Computed values

| crystal | system | theory | remark | calculated mean energy of the Sn s level in the gap above the valence band edge [eV] | calculated bottom of the Sn s level in the gap, above the valence band edge [eV] | calculated maximum energy of the Sn s-like band in the gap above the valence band edge [eV] | f_occ of the Sn s in-gap level [%] | Sn-projected weight of the Sn s-derived gap state [%] |
|---|---|---|---|---|---|---|---|---|
| orthorhombic MgZnO2 (Pmc2₁) doped with Sn at 3.12% of the Zn sites, i.e. 6.6×10²⁰ Sn per cm³ | ordered alloy, periodic array of neutral dopants, at the undoped r2SCAN lattice, no spin-orbit coupling | r²SCAN | not checked against measurements | 1.87 | 1.83 | 1.90 | 100 | 27 |
| substitutionally Sn-doped MgZnO2 (Pmc21, 12.5% of Mg sites, 2.6×10²¹ cm⁻³) | ordered alloy, periodic array of neutral dopants, at the undoped r2SCAN lattice, no spin-orbit coupling | HSE06 on r2SCAN geometries | not checked against measurements; the host is distorted throughout the cell | 1.94 | 1.80 | 2.03 | 100 | 35 |